{"compound": "amorphous indium-zinc oxide (5:1 In:Zn)", "system": "O atom (bonded to 4 In; 3.18 Å from the defect) at an O vacancy (charge +2; the missing O was bonded to 4 In; nearest metals In at 2.2 Å, In at 2.2 Å, In at 2.4 Å, In at 2.4 Å and In at 3.0 Å)", "method": "r2SCAN", "remark": "not checked against measurements; a learned potential made the glass; without the cell's charged background, about 0.2 eV higher per unit of positive charge; with the core hole its sign may differ", "initial-state contribution to the O 1s binding energy shift from the average over O atoms in the defect-free film [eV]": 0.55, "initial-state O 1s core-level binding energy shift relative to the same atom in the defect-free structure [eV]": 0.36}
{"compound": "tmeda adsorbed on Al-terminated Ni2Al3(10-11)", "system": "tmeda: tetramethylethylenediamine", "method": "RPBE//rev-vdW-DF2", "remark": "the same calculation in rev-vdW-DF2 missed its lab check", "ΔE_ads (negative for stable adsorption) [eV]": -0.18, "formation energy relative to CH₄(g), NH₃(g) and H₂(g) [eV]": 6.97}
{"compound": "amorphous gallium-zinc oxide (1:2 Ga:Zn)", "system": "O atom (bonded to 1 Ga and 3 Zn; 3.54 Å from the defect) at an O vacancy holding two H (charge +2; as one H on metal and a hydroxyl; the missing O was bonded to 1 Ga and 3 Zn; nearest metals Ga at 1.7 Å, Zn at 2.3 Å, Zn at 2.8 Å, Zn at 3.0 Å and Zn at 3.4 Å)", "method": "HSE06 on r²SCAN geometries", "remark": "such values missed their lab check; a learned potential made the glass", "electric quadrupole coupling constant C_Q of the O-17 nucleus [MHz]": -3.06}
{"compound": "(2×1)-reconstructed Si(100) surface with each dimer atom capped by a single H", "system": "etch step (*Si)2(*SiH)Si(NH2) + HCl(g) → (*Si)2SiCl(NH2) + *SiH2 (HCl breaking the Si-Si dimer bond), 1.18 nm² slab model", "method": "HSE06-D3(BJ)//r²SCAN+rVV10 with a ωB97M-V cluster correction", "remark": "r2SCAN+rVV10 missed its lab check on barriers; a higher saddle may lie on the way; a proton is already shared or passed in the adsorbed state", "activation barrier relative to the adsorbed reactants [eV]": 1.58}
{"compound": "bare Ir(111)", "system": "ordered monolayer of the carboxylic acid C5H10O2 (R-COOH → RCOO* + ½ H2, R = butyl), 4.49 molecules per nm², 2 per cell", "method": "rev-vdW-DF2", "remark": "not checked against measurements", "work function of the bare surface [eV]": 5.79}
{"compound": "6-atom In cluster on clean TiSi₂(001) in the C54 structure", "method": "r²SCAN+rVV10", "remark": "the thin slab distorts; the surface is metastable, as it has a lower form; this method missed its lab check; reactions weren't searched for, so a lower one may exist", "energy of the surface-bond-breaking configuration relative to the lowest-energy intact configuration [eV]": 0.05}
{"compound": "Sr and Ge co-doped wurtzite AlN (25% and 25% of cation sites, respectively)", "system": "zero stress, one Al₂₄Sr₁₂Ge₁₂N₄₈ special quasirandom structure (SQS), single-domain", "method": "r²SCAN+rVV10", "remark": "this method missed its lab check", "d33 [pm/V]": 4.3, "d31 [pm/V]": -2.1, "d15 [pm/V]": -3.5, "effective piezoelectric coefficient d33,f of a clamped film along c [pm/V]": 2.90}
{"compound": "Si dangling bond bonded to two Si atoms and one Ge atom near the SiO₂/strained Si₀.₇₅Ge₀.₂₅(110) interface, Si₀.₇₅Ge₀.₂₅ at the in-plane lattice constant of Si", "system": "0.8 Å into the Si0.75Ge0.25 from interface 2, total charge 0, reaction: Si• + HF → Si-F + H", "method": "HSE06 + transition-state theory with a kT/h prefactor", "remark": "one path at one site in one model; the released atom ends up bonded, not free; not checked against measurements", "log10 of the ZPE-corrected forward rate constant in s⁻¹ at 125 °C": -2.1, "log10 of the ZPE-corrected forward rate constant in s⁻¹ at 400 °C": 4.2, "zero-point-corrected log10 of the reverse reaction rate in s⁻¹ at 125 °C": -1.7, "zero-point-corrected log10 of the reverse reaction rate in s⁻¹ at 400 °C": 4.5}
{"compound": "4H-silicon carbide", "system": "F-C pair (Fᵢ–Cᵢ), 4H polytype, charge -2, Cs symmetry, local vibrational mode: the only one found about its light atoms, mainly a stretch of C-C", "method": "r2SCAN", "remark": "further local modes may be missing", "harmonic frequency ω [1/cm]": 1309, "vibrational frequency in the harmonic approximation with the defect's C labelled as ¹³C rather than ¹²C [1/cm]": 1285, "harmonic frequency with one ¹²C atom 1.44 Å from the defect's C replaced by ¹³C [1/cm]": 1286}
{"compound": "La,Ta-codoped polar orthorhombic ZrO₂ (Pca2₁) with 6.25% La and 6.25% Ta on the cation sites", "system": "(001)-oriented film at +2% biaxial strain, single Zr₂₈La₂Ta₂O₆₄ special quasirandom structure, lowest unconstrained polarization-switching path found for 32 formula units", "method": "r²SCAN+rVV10", "transition-state volume per cation [Å3]": 35.78, "computed energy gap (at the transition state) [eV]": 4.3}
{"compound": "the gas-phase reaction HfCp2Cl2 + Si(NH2)4 → Hf(NH2)Cp2Cl + SiCl(NH2)3", "system": "second reactant: a molecular model of an amino group; surface modeled: silicon nitride", "method": "transition-state theory with Eckart tunneling on ωB97M-V//ωB97X-D3(BJ)", "remark": "not checked against measurements; part of the path wasn't followed, so the barrier may be higher", "log10 of the per-collision reaction probability at 100 °C in the high-pressure limit": -17.5, "log10 of the per-collision reaction probability at 200 °C in the high-pressure limit": -15.1, "log10 of the per-collision reaction probability at 300 °C in the high-pressure limit": -13.5, "log10 of the per-collision reaction probability at 400 °C in the high-pressure limit": -12.4}
{"compound": "alpha-quartz germanium dioxide", "system": "missing Ge atom (VGe), spin-polarized, total moment 0 μB at charge state -2 and 1 μB at charge state -3, not the lowest-energy structure but a metastable one at charge state -2", "method": "r2SCAN", "remark": "one charge is never the lowest (negative U); an unsure charge correction; this method missed its lab check", "transition level ε(−3/−2) measured from the VBM [eV]": 3.80, "transition level ε(−3/−2) measured down from the CBM [eV]": 0.42}
{"compound": "the aqueous cleavage of the Si-H bond of Si(SiH3)3-H (a cluster model of silicon) by OH⁻", "system": "no further explicit waters, etchant at 1 mol/L, associative path", "method": "ωB97M-V/SMD//B3LYP-D4", "remark": "this method missed its lab check; no saddle was found, so a constrained structure stands in for it; with so few waters the separated reactants lie too high, so the etchant seems too reactive", "ΔE‡_el (separated reactants → TS1, Si-O bond formation) [kJ/mol]": -6.5}
{"compound": "InP", "space_group": "F-43m", "system": "interstitial Cu at the P core of the perfect 60° dislocation, Burgers vector 1/2⟨110⟩, line along ⟨110⟩, glide plane (111), core structure: glide set, with a 5/7 ring and a single period, one defect per 16.7 Å of line", "method": "HSE06 on r²SCAN geometries", "remark": "not checked against measurements", "equilibrium charge state q at the dislocation core for E_F = E_VBM + 63% of E_g [e]": 1, "most stable charge state in the bulk with the Fermi level 63% of the way up the gap [e]": 1}
{"compound": "amorphous indium-gallium oxide (1:2 In:Ga)", "system": "O atom (bonded to 3 Ga; 3.67 Å from the defect) at an O vacancy holding one H (charge +1; as H on metal; the missing O was bonded to 1 In and 3 Ga; nearest metals Ga at 1.9 Å, Ga at 1.9 Å, Ga at 2.2 Å, In at 2.3 Å and Ga at 3.4 Å)", "method": "r2SCAN", "remark": "not checked against measurements; a learned potential made the glass; without the cell's charged background, about 0.2 eV higher per unit of positive charge; with the core hole its sign may differ", "initial-state contribution to the O 1s binding energy shift from the average over O atoms in the defect-free film [eV]": 0.06, "initial-state O 1s core-level binding energy shift relative to the same atom in the defect-free structure [eV]": -0.08}
{"compound": "bare Ta(110)", "system": "reaction F* + BF2* → BF3 (ligand's removal by a reducing agent's fragment; following BF3 → BF2* + F*; the grafted B is bonded to three Ta of the surface), 1.23 nm² cell", "method": "rev-vdW-DF2//r²SCAN+rVV10", "remark": "not checked against measurements; a higher saddle may lie on the way", "energetic span δE, max(E_j − E_i) with state j after state i, desorption included [eV]": 1.31}
{"compound": "alpha-Al2O3", "space_group": "R-3c", "system": "La on Al's site next to Zr on Al's site, charge +2, spin 1/2, about C1 symmetry, nucleus: O with 3 Al at 1.87 to 1.94 Å, 1 O at 2.09 Å and 1 La at 2.21 Å, 2.09 Å from the atom with the most spin", "method": "r²SCAN on HSE06 geometries", "¹⁷O quadrupolar coupling constant C_Q [MHz]": -4.85, "Voronoi spin population of the atom [electrons]": 0.345}
{"compound": "clean (111) surface of aluminum", "system": "Si atom (in SiH2; bonded to 2 H, and to 3 Al of the surface) of the adsorbed product of the step SiH2Cl* → SiH2* + Cl* (earlier: SiH2Cl2 dissociates at its bond to Cl), coverage = 0.91/nm2", "method": "r²SCAN+rVV10", "remark": "the product may have lower forms", "min. Si-H bond distance [Å]": 1.49, "longest Si-H bond distance [Å]": 1.57, "distance from Si to the nearest surface Al atom [Å]": 2.47, "maximum Si–Al bond distance to the substrate [Å]": 2.71, "height relative to the topmost heavy atom of the surface before adsorption [Å]": 1.9}
{"compound": "interstitial hydrogen near the interface between Al₂O₃ and Ge(001)", "system": "0.5 Å into the amorphous Al2O3 from interface 2, the lower (001) face of Ge against Al2O3, bonded to 1 O at charge +1, bonded to 1 O at charge -1", "method": "HISS", "remark": "one site in one model; shallow levels aren't counted; the H stays a proton, with its electrons on the stack's own atoms", "stable charge state at the Ge VBM [e]": 1, "defect charge state with the Fermi level at the Ge conduction band edge [e]": -1}
{"compound": "am-InGaZnO₄", "system": "O atom (neighbours Ga at 1.88 Å (which has 3 O), Zn at 1.97 Å (4 O), Zn at 2.03 Å (5 O), In at 2.20 Å (5 O); 3.29 Å from the defect) at an O vacancy holding one H (charge 0; as H on metal; the missing O was bonded to 1 In, 1 Ga and 2 Zn; nearest metals Zn at 2.0 Å, Zn at 2.0 Å, Ga at 2.5 Å, In at 2.6 Å and Ga at 3.3 Å)", "method": "r2SCAN", "remark": "a learned potential made the glass; this form is never the stable one in HSE06", "s-channel spin population in the atom's projector augmented-wave sphere [electrons]": 0.006, "spin-up minus spin-down p occupancy of the atom's PAW sphere [electrons]": 0.049}
{"compound": "amorphous In-Ga oxide (In:Ga = 1:1)", "system": "In atom (bonded to 5 O; 3.78 Å from the defect) at an O vacancy (charge +2; the missing O was bonded to 2 In and 2 Ga; nearest metals Ga at 2.0 Å, Ga at 2.1 Å, In at 2.4 Å, In at 2.5 Å and Ga at 3.2 Å)", "method": "LAK on r²SCAN geometries", "remark": "such values missed their lab check, which had only other elements; a learned potential made the glass", "¹¹⁵In quadrupolar coupling constant C_Q [MHz]": -207}
{"compound": "amorphous In-Ga-Zn-O (In:Ga:Zn = 1:3:2)", "system": "Ga atom (bonded to 4 O; 3.87 Å from the defect) at interstitial H (charge +1; as a hydroxyl; nearest metals Zn at 2.3 Å, Ga at 2.3 Å, Zn at 2.8 Å, Ga at 2.9 Å and Ga at 3.0 Å)", "method": "LAK on r²SCAN geometries", "remark": "such values missed their lab check; a learned potential made the glass; includes a lasting rearrangement of the glass", "⁷¹Ga C_Q [MHz]": -18.7}
{"compound": "amorphous In-Ga-Zn-O (In:Ga:Zn = 3:2:1)", "system": "O atom (bonded to 3 In and 1 Ga; 2.71 Å from the defect) at an O vacancy holding one H (charge +1; as H on metal; the missing O was bonded to 2 In and 1 Ga; nearest metals In at 1.9 Å, In at 2.1 Å, Ga at 2.7 Å, Ga at 3.1 Å and Ga at 3.4 Å)", "method": "r2SCAN", "remark": "such values missed their lab check; a learned potential made the glass; the sign means little, as η is near 1", "electric quadrupole coupling constant C_Q of the O-17 nucleus [MHz]": -1.15, "η_Q": 0.92}
{"compound": "clean NiAl(110) surface", "system": "ordered monolayer of the carboxylic acid C13H23F3O2 (R-COOH → RCOO* + ½ H2, R = 12,12,12-trifluorododecyl), areal density 2.89 nm⁻², 1-molecule supercell", "method": "optB88-vdW on rev-vdW-DF2 geometries", "remark": "not checked against measurements; noisy by about 0.05 eV", "work function of the bare surface [eV]": 4.90}